Simulation summary

CdCu₂SiS₄ in No. 31, +1.5% biaxial strain parallel to (010), zero out-of-plane strain by HSE06 -> calculated smallest direct gap 2.231 eV, energy relative to the unstrained cell 4.402 meV/atom, mean in-plane stress, positive in tension 2.472 GPa [lab value: unstrained CdCu2SiS4 (orthorhombic, Pmn21): band gap = 2.45 eV]
LaAsO₄ in No. 141 by PBEsol -> shear modulus (Hill average) 36.40 GPa, Young's modulus (Hill average) 98.94 GPa, elastic constant C11 199.0 GPa, elastic constant C12 38.86 GPa, elastic constant C13 85.42 GPa
Pt₂VTa₅ in No. 115, ↑↓↑↓ spin stacking of (110) planes by PBEsol -> calculated band gap 0.00 eV
O in P42/mnm, at 2 GPa by sX-LDA (remark: doubtful: the result may have an error that comes from the set-up or the analysis) -> median energy of the optical transitions 19.54 eV